Ag3 Pd1 (No. 194) | r²SCAN-L (remark: doubtful: it includes the strain energy of another functional's geometry) | energy of formation: -0.06 eV/atom
Ni3 Si4 (No. 12) | DFT (LDA) | density of states within about 0.4 eV of the Fermi level: 0.325 states/eV per atom
InSbSe (Cm) | HSE06+D3 | mean spacing of the layers: 7.365 Å
In3 Ni2 (No. 164), substitutional Mo impurity at the Ni site, 1/12 substitution | MACE-MPA-0 (machine-learned potential) | substitution energy: 1.81 eV
BaAlSnH (P3m1), (11-20) surface, 4.6 Å film | vdW-DF-cx | electron affinity: 3.26 eV
NiAs-type AlAs (P63/mmc), Be substituting for Al, 1 in 18 | DFT-HSE06 (remark: doubtful: it includes the strain energy of another functional's geometry) | substitution energy: 1.36 eV
Ga2 La1 O6 Y1 (No. 155) | SCAN+rVV10 (remark: doubtful: the cell and its end members may not have kept one structure) | energy of mixing from LaGaO3 and YGaO3 in the R-3c structure: 11.74 meV/atom
spinel Mg2VO4, substitutional Cl impurity at the O site, 12.5% Cl-doped | DFT-r2SCAN | lattice constant a: 8.576 Å | mean distance from the doped site to its nearest neighbour: 2.277 Å | change in volume per atom: 9.176 %
Al2 Ce1 Pd2 (No. 67), substitutional Ag impurity at the Pd site (4-fold site), 1/12 substitution | DFT-PBEsol (remark: doubtful) | net spin moment of the cell: 3.458 μB
Cd1 Cl6 Cs1 Sc1 (No. 149), neutral Cd antisite on the Cl site, 27-atom cell, chemical potentials of the pure elements | DFT-r2SCAN | defect formation energy: 4.49 eV
Ca1 Ru1 Sn1, (100) thin film, ~9 Å thick, indexed on the ordered crystal's axes, outermost Ca replaced by Y | rev-vdW-DF2 | density of states within about 0.2 eV of the Fermi level: 0.707 states/eV per atom
Ca1 F6 In1, (001) thin film, approximately 13 Å thick | DFT-PBEsol | lattice constant a: 6.092 Å | mean distance to the nearest neighbour: 2.088 Å | height between the outermost atoms: 12.79 Å
Cr1 F6 La1 (No. 225), neutral Cu interstitial, 32 atoms/cell | PBEsol+DMFT | largest lasting moment of a d shell in the paramagnet: 2.928 μB | largest instantaneous moment of a d shell: 3.007 μB
O6 Sb1 Sc1 Zn2 (No. 146), neutral Zn vacancy defect (site 2 of 2), 40 atoms/cell | r²SCAN+D3(BJ)-ATM | net spin moment of the cell: 2 μB | largest spin moment on one atom: 0.199 μB
Ga1 I4 Na3 (100) surface (No. 139), d_slab = 12.8 Å | DFT-HSE06 | mean distance to the nearest neighbour: 3.174 Å | distance between the film's outermost nuclei: 9.856 Å | shortest distance between two atoms: 3.117 Å
WMoGe2Si2 (P4/mmm), (110) surface, 9.2 Å film | rev-vdW-DF2 (remark: doubtful: it includes the strain energy of another functional's geometry) | surface energy: 2.16 J/m2